DFT results

DFT-HSE06 gives a vanadium-for-Si substitution next to a Cl-for-C substitution in 4H-carborundum (4H polytype, charge 0, spin 1, on the quasi-cubic site of C and the quasi-cubic site of Si, about Cs symmetry, nucleus: V with 4 C at 1.98 to 2.46 Å and 1 Cl at 2.35 Å, part of the defect and with the most spin) (remark: transition-metal guests' couplings missed their lab check; the orbital term is left out, and may be large) a smallest-magnitude principal value of the ⁵¹V hyperfine tensor of -20.1 MHz, an intermediate-magnitude principal value of the ⁵¹V hyperfine tensor of -145 MHz, a principal ⁵¹V hyperfine coupling constant of largest magnitude of -147 MHz and a core-polarization contribution to the isotropic ⁵¹V hyperfine coupling constant of -223 MHz. DFT-HSE06 gives vanadium in an interstitial position in germanium (at the measured lattice, charge +1, spin 2, about Td symmetry, nucleus: V with 10 Ge at 2.57 to 2.87 Å, part of the defect and with the most spin) (remark: transition-metal guests' couplings missed their lab check; a mean over unlike nuclei or directions; the orbital term is left out, and may be large) a smallest-magnitude principal value of the ⁵¹V hyperfine tensor of -69.6 MHz, an intermediate-magnitude principal value of the ⁵¹V hyperfine tensor of -69.6 MHz, a principal ⁵¹V hyperfine coupling constant of largest magnitude of -69.6 MHz and a core-polarization contribution to the isotropic ⁵¹V hyperfine coupling constant of -182 MHz.